DFT results

| crystal | system | theory | remark | bond dissociation energy at 0 K [eV] |
|---|---|---|---|---|
| the gas-phase dissociation CrOCl → CrCl + O | - | CCSD(T)//ωB97X-D3(BJ) | not checked against measurements; some of this molecule's thresholds have a large triples correction | 5.20 |
| the gas-phase dissociation MoO(Me-amd)2 → Mo(Me-amd)2 + O | Me-amd: N,N'-dimethylacetamidinato | PBE0-D3(BJ)//ωB97X-D3(BJ) | not checked against measurements | 6.73 |
| splitting of a free [LiF]2 molecule into two separate LiF monomers | - | r2SCAN-D4//ωB97X-D3(BJ) | not checked against measurements | 2.60 |
| reaction HfOBr2(g) → HfOBr(g) + Br(g) | - | B2GP-PLYP-D3(BJ)//ωB97X-D3(BJ) | not checked against measurements | 4.34 |
| reaction TaO2H(g) → TaO2(g) + H(g) | - | B2GP-PLYP-D3(BJ)//ωB97X-D3(BJ) | not checked against measurements | 2.93 |
| the gas-phase dissociation S2F10 → SF5 + SF5 | parent molecule: disulfur decafluoride | r2SCAN-D4//ωB97X-D3(BJ) | not checked against measurements | 1.37 |
| dissociation of gaseous GeCl(OH)2 into GeCl(OH) and OH | - | PBE0-D3(BJ)//ωB97X-D3(BJ) | not checked against measurements | 2.09 |
| gas-phase dissociation phenol → Ph + OH | - | CCSD(T)//ωB97X-D3(BJ) | not checked against measurements | 4.73 |
| gas-phase dissociation Co(tmeda) → Co + tmeda | tmeda: tetramethylethylenediamine | ωB97M-V//ωB97X-D3(BJ) | not checked against measurements; a ground state's spin is unsure | 1.08 |
| gas-phase dissociation AlMeBr2 → AlBr2 + CH3 | - | PBE0-D3(BJ)//ωB97X-D3(BJ) | not checked against measurements | 3.36 |
| dissociation of gaseous C5F10O into CF3CFC(O)CF3 and CF3 | parent molecule: perfluoro(3-methyl-2-butanone) | ωB97M-V//ωB97X-D3(BJ) | not checked against measurements | 3.41 |
| reaction AlOI(g) → AlO(g) + I(g) | - | r2SCAN-D4//ωB97X-D3(BJ) | not checked against measurements | 2.95 |
| gas-phase dissociation NbCl4(SMe) → NbCl4 + SMe | - | ωB97M-V//ωB97X-D3(BJ) | not checked against measurements | 1.89 |
| loss of one Si atom from Si(OH) to give OH in the gas phase | - | CCSD(T)//ωB97X-D3(BJ) | not checked against measurements | 5.02 |
| dissociation of gaseous AsCl2(SH) into AsCl2 and SH | - | ωB97M-V//ωB97X-D3(BJ) | not checked against measurements | 2.46 |
| reaction LaH2(NH2)(g) → LaH(NH2)(g) + H(g) | - | PBE0-D3(BJ)//ωB97X-D3(BJ) | not checked against measurements | 2.81 |
| gas-phase dissociation InHMeCl → InMeCl + H | - | PBE0-D3(BJ)//ωB97X-D3(BJ) | not checked against measurements | 2.76 |
| the gas-phase dissociation SO2F2 → SOF2 + O | - | PBE0-D3(BJ)//ωB97X-D3(BJ) | not checked against measurements | 4.17 |
| gas-phase dissociation InH(OEt) → In(OEt) + H | - | PBE0-D3(BJ)//ωB97X-D3(BJ) | not checked against measurements | 0.88 |
| gas-phase dissociation AlMe3(OMe2) → AlMe2(OMe2) + CH3 | - | B2GP-PLYP-D3(BJ)//ωB97X-D3(BJ) | not checked against measurements | 3.62 |
| gas-phase dissociation Ga(OMe)2 → Ga(OMe) + OCH3 | - | CCSD(T)//ωB97X-D3(BJ) | not checked against measurements | 1.56 |
| loss of one Co atom from Co(NO) to give NO in the gas phase | - | ωB97M-V//ωB97X-D3(BJ) | not checked against measurements; the double hybrid and the other functionals disagree; a ground state's spin is unsure; spin-contaminated; lacks the spin-orbit correction | 1.26 |
| the gas-phase dissociation Ru(CO)(NH3) → Ru(NH3) + CO | - | ωB97M-V//ωB97X-D3(BJ) | not checked against measurements; a ground state's spin is unsure | 2.66 |
| gas-phase dissociation ScCl3(OMe2) → ScCl3 + Me2O | - | ωB97M-V//ωB97X-D3(BJ) | not checked against measurements | 1.50 |
| gas-phase dissociation TiPhCl3 → TiPhCl2 + Cl | - | B2GP-PLYP-D3(BJ)//ωB97X-D3(BJ) | not checked against measurements | 4.32 |
| the gas-phase dissociation InMe2(SiCl3) → InMe2 + SiCl3 | - | B2GP-PLYP-D3(BJ)//ωB97X-D3(BJ) | not checked against measurements | 2.84 |
| reaction RuF2Cl(g) → RuFCl(g) + F(g) | - | ωB97M-V//ωB97X-D3(BJ) | not checked against measurements | 3.36 |
| dissociation of gaseous GaCl3(OH2) into GaCl3 and H2O | - | CCSD(T)//ωB97X-D3(BJ) | not checked against measurements | 0.80 |
| reaction CoHCl2(g) → CoHCl(g) + Cl(g) | - | ωB97M-V//ωB97X-D3(BJ) | not checked against measurements | 2.64 |
| loss of one Ni atom from Ni(O2CH) to give O2CH in the gas phase | - | r2SCAN-D4//ωB97X-D3(BJ) | not checked against measurements; an electronic state is unsure | 3.82 |
| the gas-phase dissociation SeHMe → SeMe + H | - | B2GP-PLYP-D3(BJ)//ωB97X-D3(BJ) | not checked against measurements | 3.07 |
| gas-phase dissociation Si(OH)3(OMe) → Si(OH)2(OMe) + OH | - | B2GP-PLYP-D3(BJ)//ωB97X-D3(BJ) | not checked against measurements | 5.82 |